First-principles data

scalar-relativistic r2SCAN run on pair of neutral La and Pb atoms in vacuum, lowest-energy electronic solution found, classical scattering integral over the repulsive part of the pair potential, Pb impact on La at rest, energy as E_lab (remark: not checked against measurements) finished: nuclear stopping cross-section εn at an incident energy of 249 eV = 773 eV Å², nuclear stopping cross-section εn at an incident energy of 747 eV = 1480 eV Å², nuclear stopping cross-section εn at an incident energy of 2492 eV = 2830 eV Å², nuclear stopping cross-section εn at an incident energy of 7475 eV = 4750 eV Å²